Relaxed structures from a DFT study of Mn on Ga's site next to S on N's site in GaN (P63mc)

They can include metastable forms and reference structures, such as a clean host or a free molecule. Learned potentials proposed many of the starting structures, and made any amorphous part.

A periodic cell (Ga149MnN149S, net moment 5 μB), relaxed in r2SCAN:
300
Lattice="15.919 0 0 -7.9595 13.7863 0 0 0 15.5531" pbc="T T T"
Ga 6.413 1.844 0.005
Ga 9.544 1.841 0.002
Ga 1.583 4.615 0
Ga 4.801 4.638 0.003
Ga 7.966 4.6 0.001
Ga 9.551 7.344 0.001
Ga -3.19 7.357 0.002
Ga 3.185 7.364 0.001
Ga 6.369 7.351 0.002
Ga -4.759 10.067 0.005
Ga -1.591 10.11 0
Ga 1.59 10.111 -0.001
Ga 4.766 10.102 0.001
Ga 7.935 10.066 0.003
Ga -3.184 12.867 0.01
Ga 0 12.865 0
Ga 6.346 12.864 0
Mn -0.321 2.023 0.132
Ga 3.397 1.968 0.094
Ga -6.374 12.617 0.094
N 6.375 1.84 1.958
N 9.549 1.84 1.955
N 12.728 1.834 1.955
N 3.214 1.852 2.002
N -1.592 4.603 1.955
N 1.595 4.599 1.96
N 4.78 4.602 1.958
N 7.961 4.596 1.954
N 11.143 4.595 1.952
N 9.551 7.35 1.954
N -3.187 7.353 1.955
N -0.001 7.355 1.951
N 3.186 7.356 1.955
N 6.369 7.351 1.955
N -4.774 10.102 1.958
N -1.594 10.11 1.954
N 1.59 10.11 1.953
N 4.774 10.105 1.955
N 7.956 10.102 1.958
N -6.365 12.833 2.002
N -3.186 12.868 1.962
N -0.001 12.868 1.954
N 3.181 12.866 1.951
N 6.365 12.862 1.96
N -0.01 1.844 2.12
Ga 1.588 0.921 2.6
Ga 4.797 0.913 2.624
Ga 7.965 0.918 2.598
Ga 11.14 0.918 2.593
Ga 14.316 0.911 2.628
Ga 0.001 3.689 2.628
Ga 3.183 3.7 2.62
Ga 6.371 3.68 2.596
Ga 9.554 3.677 2.593
Ga 12.739 3.674 2.588
Ga -1.593 6.436 2.593
Ga 1.591 6.439 2.591
Ga 4.776 6.44 2.597
Ga 7.96 6.433 2.595
Ga 11.144 6.431 2.593
Ga -3.18 9.185 2.598
Ga 0 9.191 2.591
Ga 3.181 9.192 2.595
Ga 6.362 9.186 2.598
Ga 9.55 9.185 2.596
Ga -4.76 11.932 2.624
Ga -1.588 11.945 2.594
Ga 1.592 11.947 2.591
Ga 4.77 11.945 2.591
Ga 7.938 11.936 2.62
N 7.96 0.918 4.549
N 11.137 0.917 4.546
N 6.369 3.677 4.548
N 9.55 3.676 4.546
N 12.734 3.677 4.544
N -1.594 6.439 4.546
N 1.592 6.441 4.545
N 4.776 6.436 4.548
N 7.959 6.434 4.547
N 11.142 6.434 4.546
N -3.183 9.19 4.549
N -0.001 9.192 4.545
N 3.181 9.192 4.547
N 6.365 9.189 4.548
N 9.551 9.188 4.548
N -1.59 11.946 4.546
N 1.59 11.947 4.545
N 4.769 11.943 4.545
N 1.607 0.91 4.561
N 4.785 0.916 4.565
N 14.31 0.909 4.58
N 0 3.696 4.58
N 3.185 3.683 4.564
N -4.769 11.941 4.565
N 7.954 11.943 4.564
Ga -0.001 1.838 5.168
Ga 3.187 1.838 5.192
Ga 6.375 1.842 5.191
Ga 9.551 1.839 5.186
Ga 12.725 1.84 5.19
Ga -1.599 4.602 5.19
Ga 1.592 4.608 5.195
Ga 4.781 4.6 5.189
Ga 7.961 4.596 5.186
Ga 11.143 4.595 5.182
Ga 9.551 7.35 5.186
Ga -3.185 7.352 5.186
Ga -0.001 7.355 5.184
Ga 3.183 7.356 5.186
Ga 6.367 7.352 5.188
Ga -4.775 10.101 5.191
Ga -1.591 10.109 5.187
Ga 1.59 10.11 5.185
Ga 4.772 10.109 5.186
Ga 7.957 10.102 5.189
Ga -6.367 12.864 5.192
Ga -3.177 12.863 5.194
Ga 0.001 12.866 5.187
Ga 3.181 12.866 5.184
Ga 6.356 12.86 5.195
N -0.002 1.839 7.132
N 3.187 1.84 7.145
N 6.372 1.841 7.14
N 9.548 1.839 7.137
N 12.725 1.842 7.139
N -1.601 4.602 7.139
N 1.594 4.605 7.141
N 4.781 4.6 7.138
N 7.959 4.597 7.138
N 11.139 4.597 7.135
N -3.187 7.354 7.137
N -0.002 7.355 7.136
N 3.184 7.355 7.138
N 6.367 7.352 7.139
N 9.55 7.351 7.138
N -4.777 10.104 7.14
N -1.593 10.11 7.139
N 1.59 10.111 7.138
N 4.773 10.108 7.138
N 7.958 10.102 7.138
N -6.368 12.863 7.145
N -3.18 12.864 7.14
N -0.001 12.867 7.139
N 3.18 12.866 7.136
N 6.36 12.86 7.141
Ga 1.588 0.921 7.767
Ga 4.783 0.917 7.768
Ga 7.961 0.919 7.778
Ga 11.138 0.918 7.776
Ga 14.318 0.918 7.758
Ga -0.004 3.684 7.758
Ga 3.186 3.686 7.765
Ga 6.37 3.679 7.778
Ga 9.551 3.677 7.776
Ga 12.729 3.679 7.774
Ga -1.594 6.438 7.776
Ga 1.59 6.44 7.778
Ga 4.775 6.437 7.777
Ga 7.959 6.433 7.777
Ga 11.142 6.433 7.776
Ga -3.183 9.189 7.778
Ga -0.001 9.191 7.778
Ga 3.181 9.192 7.777
Ga 6.364 9.189 7.777
Ga 9.55 9.187 7.778
Ga -4.771 11.942 7.768
Ga -1.59 11.946 7.781
Ga 1.59 11.948 7.778
Ga 4.769 11.945 7.778
Ga 7.952 11.94 7.765
N 1.589 0.92 9.731
N 4.788 0.914 9.717
N 7.959 0.918 9.73
N 11.135 0.916 9.726
N 14.309 0.913 9.707
N -0.005 3.694 9.707
N 3.188 3.692 9.712
N 6.368 3.678 9.73
N 9.549 3.677 9.728
N 12.729 3.679 9.722
N -1.594 6.441 9.726
N 1.59 6.44 9.728
N 4.774 6.437 9.729
N 7.958 6.434 9.729
N 11.141 6.434 9.728
N -3.184 9.191 9.73
N -0.002 9.193 9.73
N 3.181 9.192 9.729
N 6.363 9.189 9.729
N 9.55 9.189 9.73
N -4.766 11.94 9.717
N -1.593 11.948 9.734
N 1.589 11.948 9.73
N 4.768 11.945 9.728
N 7.948 11.936 9.712
Ga -0.034 1.857 10.314
Ga 3.206 1.855 10.314
Ga -6.372 12.838 10.314
Ga 6.372 1.84 10.367
Ga 9.55 1.84 10.367
Ga 12.724 1.841 10.358
Ga -1.6 4.603 10.358
Ga 1.591 4.601 10.357
Ga 4.778 4.602 10.366
Ga 7.96 4.596 10.369
Ga 11.141 4.596 10.368
Ga -3.186 7.353 10.367
Ga -0.002 7.355 10.37
Ga 3.182 7.355 10.369
Ga 6.367 7.353 10.367
Ga 9.55 7.351 10.369
Ga -4.776 10.104 10.367
Ga -1.593 10.11 10.37
Ga 1.59 10.111 10.369
Ga 4.772 10.11 10.369
Ga 7.955 10.104 10.366
Ga -3.184 12.867 10.367
Ga -0.001 12.867 10.37
Ga 3.18 12.867 10.37
Ga 6.362 12.865 10.357
N 6.368 1.841 12.321
N 9.546 1.841 12.318
N 12.719 1.845 12.302
N -0.041 1.861 12.26
N 3.21 1.858 12.265
N -1.606 4.605 12.302
N 1.6 4.599 12.306
N 4.78 4.6 12.319
N 7.959 4.597 12.321
N 11.138 4.598 12.319
N -3.189 7.355 12.318
N -0.002 7.354 12.322
N 3.183 7.355 12.32
N 6.368 7.352 12.319
N 9.55 7.352 12.321
N -4.779 10.108 12.321
N -1.595 10.112 12.323
N 1.589 10.111 12.321
N 4.773 10.108 12.32
N 7.957 10.103 12.319
N -6.372 12.833 12.265
N -3.192 12.871 12.326
N -0.004 12.867 12.323
N 3.182 12.867 12.322
N 6.368 12.858 12.306
Ga 1.581 0.925 12.656
Ga 4.777 0.925 12.954
Ga 7.961 0.92 12.958
Ga 11.138 0.921 12.959
Ga 14.303 0.913 12.951
Ga -0.008 3.699 12.951
Ga 3.185 3.686 12.951
Ga 6.369 3.68 12.96
Ga 9.551 3.677 12.96
Ga 12.733 3.677 12.954
Ga -1.597 6.436 12.959
Ga 1.591 6.434 12.963
Ga 4.775 6.439 12.957
Ga 7.958 6.434 12.959
Ga 11.142 6.433 12.96
Ga -3.184 9.189 12.958
Ga -0.001 9.191 12.962
Ga 3.181 9.192 12.961
Ga 6.362 9.188 12.957
Ga 9.549 9.187 12.96
Ga -4.78 11.943 12.954
Ga -1.595 11.949 12.963
Ga 1.59 11.948 12.962
Ga 4.774 11.947 12.963
Ga 7.951 11.941 12.951
N 14.183 0.848 14.859
S 1.565 0.934 14.903
N 4.828 0.924 14.915
N 7.968 0.914 14.91
N 11.102 0.914 14.909
N 3.214 3.726 14.912
N 6.374 3.682 14.917
N 9.549 3.678 14.914
N 12.727 3.68 14.91
N -0.011 3.836 14.859
N 7.958 6.434 14.913
N 11.14 6.434 14.914
N -1.609 6.471 14.909
N 1.605 6.459 14.914
N 4.781 6.454 14.91
N -3.176 9.185 14.91
N -0.001 9.197 14.914
N 3.178 9.194 14.913
N 6.352 9.175 14.91
N 9.549 9.182 14.917
N -4.754 11.9 14.915
N 1.585 11.945 14.914
N 4.76 11.924 14.914
N 7.931 11.896 14.912
N -1.597 11.95 14.917
Ga 12.69 1.828 15.545
Ga -1.606 4.639 15.545
Ga 0 7.357 15.548
Ga 3.18 12.864 15.548
Ga 11.142 4.596 15.551
